We ran HSE06 on ScGa3O6 (Cm) and found that its calculated band gap Eg is 4.57 eV. When RuB2 (P63/mmc) is calculated with r²SCAN, the net spin moment is 0.00 Bohr magnetons per atom. We ran r²SCAN on Pt2FeAl (I4/mmm, no. 139) and found that its net spin moment is 0.00 Bohr magnetons per atom. When the (112) surface plane of ordered Ge0.75Si1.25B5 (P1, no. 1) is calculated with r²SCAN (remark: may be polar), the surface energy σ is 2.44 J/m². We ran r²SCAN on CuSc7S6 (R-3, no. 148) and found that its G-modulus is 63 GPa and its elastic modulus (E) is 156 GPa. We ran r²SCAN+rVV10 on K2VSbSe2S3 (P21/m, no. 11) and found that its incompressibility is 16 GPa. We ran r²SCAN on H_{i} in CoCu2Be8Al (R3m, no. 160) and found that its binding energy Eb of one inserted H atom is -0.63 eV, its relaxation volume Ω_rel of an interstitial hydrogen atom is 3.7 Å^3 and its H-induced change in net cell magnetic moment (one atom added) is 0.00 μ_B. When molybdenum trioxide (MoO3) (Pcca, no. 54) is calculated with r²SCAN, the volumetric mass density is 4.20 g/cc, the ΔE vs. competing phases is 11 meV/atom and the atomisation energy per atom is 5.60 eV per atom. Experiment gives MoO3 (orthorhombic, Pnma) a density of 4.692 g/cm³. Experiment gives MoO3 (rhombic, Pnma) a cohesive energy of 5.5367 eV per atom (0 K). When Li4ZnN2 (R-3m, no. 166) is calculated with r²SCAN, the volumetric mass density is 2.81 g/cc, the ΔE vs. competing phases is -60 meV/atom and the atomisation energy per atom is 2.96 eV per atom. We ran r²SCAN+rVV10 on KY2Bi20Cu12O24Se10 (P4mm) and found that its net spin moment is 0.00 Bohr magnetons per atom. We ran HSE06 on beryllium silicon nitride (BeSiN2) (P41212, no. 92) and found that its net spin moment is 0.00 Bohr magnetons per atom. We ran r²SCAN on ordered Mg2.5Zn0.5NiSbTe2 (R3m, no. 160) and found that its volumetric mass density is 5.52 g/cc, its ΔE vs. competing phases is 78 meV/atom, its atomisation energy per atom is 3.07 eV per atom and its DOS at the Fermi level is 0.19 per eV per atom. When Hf3TaCu3Pb (I4/mmm, no. 139) is calculated with r²SCAN, the atomic volume is 18.7 Å³/atom. We ran PBEsol on RuPdSi2 (Pmma, no. 51) and found that its atomic volume is 13.1 Å³/atom. When CoAlGeO5 (Cc) (no spin) is calculated with r²SCAN, the atomic volume is 9.0 Å³/atom. When LiAs3O8 (C2/m, no. 12) is calculated with r²SCAN+rVV10, the net spin moment is 0.00 Bohr magnetons per atom.